Computed values

We ran DFT (PBEsol) on NbP (space group Fm-3m) (remark: doubtful) and found that its DOS within ~0.2 eV of E<sub>F</sub> is 0.714 states/eV per atom and its Fermi velocity averaged over the Fermi surface is 6.865 10⁵ m/s. When S<sub>4</sub>Se<sub>4</sub>TaW<sub>3</sub> (space group #156) is calculated with PBE+D3(BJ), the length of lattice vector a is 3.254 angstrom, the unit-cell edge length c is 24.73 angstrom, the density ρ is 8.614 g/cm³, the average nearest-neighbor distance is 2.475 angstrom, the d<sub>min</sub>(Ta–first shell) is 2.455 angstrom and the longest Ta bond length in the first coordination shell is 2.457 angstrom.